Simulation summary

the reaction MoCp(CO)2(NO)* → Mo(cyclo[CCHCHCHCH])(CO)2(NO)* + H* on Mo(110) precovered with 11.4 H per nm² (cell cross-section 1.75 nm^2) was studied in optB88-vdW//rev-vdW-DF2 (remark: the same calculation in rev-vdW-DF2 missed its lab check on clean surfaces' barriers; the barrier may be too high, as the path starts above the reactants' lowest state), where its energy of the transition state relative to the gas-phase reactant equals -3.28 eV and its energy of the transition state less that on the clean surface, both relative to the gas equals 0.63 eV.